DFT results

Task: estimate the ωB97M(2) with measured sublimation enthalpies and rev-vdW-DF2's formation energy of the solid result for the reaction Ru(Me-amd)2(CO)2(g) + 6 Al(CH3)3(g) → RuAl6(s) + 2 CH3CHNCH3(g) + CH2NH(g) + HCN(g) + 2 CO(g) + 18 CH3(g) (Me-amd: N,N'-dimethylacetamidinate) (remark: the same calculation in ωB97M-V missed its lab check).
Answer: reaction enthalpy at 298 K 33.34 eV

Q: What does DFT (r2SCAN) give for Ge on Si's site next to Si on N's site in β-Si3N4 (P63/m) (charge +3, Cs symmetry)?
A: The bond length Si-N (the shortest at the defect) is 1.661 Å and the net spin moment is 0 μB.